Computed values

[r²SCAN] tetragonal PbVO3, N_O center (1-fold site), dopant: N, 16.7%: a = 3.766 Å, per-atom volume change ΔV/V0 = -3.032 %
[r²SCAN] LaIr2Ga2 [P4/nmm, no. 129]: D(E) averaged from about 0.2 eV below to about 0.2 eV above EF = 0.428 states/eV per atom
[r²SCAN] InGaAsSb [P3m1, no. 156], Cd_In center, 1-in-9 replacement: a = 4.310 Å, length of lattice vector c = 7.111 Å, mean distance between the dopant and its 4 nearest neighbours = 2.680 Å, per-atom volume change ΔV/V0 = -0.307 %
[GAM] La4Zn3Ga [R-3m, no. 166], (11-20) surface plane, t_film = 13.1 Å: D(E) averaged from about 0.2 eV below to about 0.2 eV above EF = 1.223 states/eV per atom
[HSE06] PtPd3In4 [R3], Cu substituting for Pd, 1 in 12 (remark: doubtful): D(E) averaged from about 0.4 eV below to about 0.4 eV above EF = 0.172 states/eV per atom
[r²SCAN] FeBiO4 [I41md, no. 109]: D(E) averaged from about 0.4 eV below to about 0.4 eV above EF = 0.151 states/eV per atom, spin polarisation near the Fermi level = -7.82 %, largest atomic spin magnetic moment = 2.885 μB
[r2SCAN+SOC] AuCu2SiS4 [I-42m], neutral Au vacancy, 32-atom cell, from the pure elements (remark: doubtful: it includes the strain energy of another functional's geometry): ΔEf = 0.18 eV
[OFR2] LaYRhCu [F-43m, no. 216], (110) surface plane, t_film = 12.3 Å (remark: doubtful: it includes the strain energy of another functional's geometry): specific surface energy = 0.96 J/m²